InAuSb2 [#156] by rSCAN (remark: doubtful: it includes the strain energy of another functional's geometry) => heat of formation 0.03 eV atom⁻¹
CoAl4 [#166] by SevenNet-0 (machine-learned potential) => heat of formation -0.15 eV atom⁻¹; vs expt.: CoAl4 (γ): formation enthalpy -161 kJ/mol